Calculated properties

Calculations on the reaction O-H* + O-WF5* → (O)2WF4* + HF (later ligand exchange; following O-H* + WF6 → O-WF5* + HF; the grafted W is bonded to one O of the surface) on OH-terminated α-cristobalite SiO2(101), 4.9 single SiOH/nm² (surface supercell of 1.63 nm²) with transition-state theory on r2SCAN+rVV10 (remark: this method missed its lab check on barriers) yield a lg(k/s⁻¹) at 100 °C of -4.6, a lg(k/s⁻¹) at 200 °C of -1.2, a lg(k/s⁻¹) at 300 °C of 1.0 and a lg(k/s⁻¹) at 400 °C of 2.5.